Calculated properties

Crystal, Case, Method, Remark, Result
the reaction Ir(CH2CHCHCH2)(Cp)* → Ir(cyclo[CCHCHCHCH])(CH2CHCHCH2)* + H* on Ir(111) precovered with 1.9 (Cp) per nm², 1.61 nm² cell, rev-vdW-DF2, the layer has a lower arrangement that the search missed, "d(C–H) at the transition state for the bond being cleaved 1.42 angstrom; imaginary frequency of the transition state (magnitude, rigid slab) 613 cm^-1; total net Bader charge of the adsorbed species in the TS geometry -0.04 e; E_ZPE(TS) − E_ZPE(IS) -0.19 eV"
reaction Mo((CH3)3CN)2Cl2* → Mo(CH3C(CH2)(CH3)N)((CH3)3CN)Cl2* + H* on Mo(110) precovered with 11.4 H per nm², supercell area of 1.75 nm², rev-vdW-DF2, -, "d(C–H) at the transition state for the bond being cleaved 1.57 angstrom; imaginary frequency of the transition state (magnitude, rigid slab) 947 cm^-1; total net Bader charge of the adsorbed species in the TS geometry -1.80 e; E_ZPE(TS) − E_ZPE(IS) -0.17 eV"
elementary step cyclo[C(CH2CH3)CH(O)CHCHCH]* + O* -> cyclo[C(CHCH3)CH(O)CHCHCH]* + OH* on the Rh(100) surface, -, rev-vdW-DF2, -, "d(C–H) at the transition state for the bond being cleaved 1.36 angstrom; TS H···O distance (bond formation) 1.20 angstrom; imaginary frequency of the transition state (magnitude, rigid slab) 1265 cm^-1; total net Bader charge of the adsorbed species in the TS geometry -1.12 e; E_ZPE(TS) − E_ZPE(IS) -0.11 eV"
reaction Ru(Me-amd)2(CO)2* → Ru(CH3NC(CH3)NCH2)(Me-amd)(CO)2* + H* on Al/Ru-terminated RuAl(110), "Me-amd: N,N'-dimethylacetamidinate", rev-vdW-DF2, -, "d(C–H) at the transition state for the bond being cleaved 1.46 angstrom; imaginary frequency of the transition state (magnitude, rigid slab) 852 cm^-1; total net Bader charge of the adsorbed species in the TS geometry -1.89 e; E_ZPE(TS) − E_ZPE(IS) -0.15 eV"
reaction Ni(CH2CHCH2)(Cp)* → Ni(CH2CHCH)(Cp)* + H* on Ni/Si-terminated NiSi(111) precovered with 2.6 N(CH3)2 per nm², supercell area of 1.16 nm², rev-vdW-DF2, "the layer rearranges into a higher form than its reference, and a lower one may exist; the barrier may be too low, as DFT didn't follow the whole path", "d(C–H) at the transition state for the bond being cleaved 1.61 angstrom; imaginary frequency of the transition state (magnitude, rigid slab) 701 cm^-1; total net Bader charge of the adsorbed species in the TS geometry -1.00 e; E_ZPE(TS) − E_ZPE(IS) -0.17 eV"
the reaction CH2C(CH)NCCHN* → CH2C(C)NCCHN* + H* on Co/Si-terminated CoSi2(110), -, rev-vdW-DF2, -, "d(C–H) at the transition state for the bond being cleaved 1.76 angstrom; imaginary frequency of the transition state (magnitude, rigid slab) 902 cm^-1; total net Bader charge of the adsorbed species in the TS geometry -3.74 e; E_ZPE(TS) − E_ZPE(IS) -0.20 eV"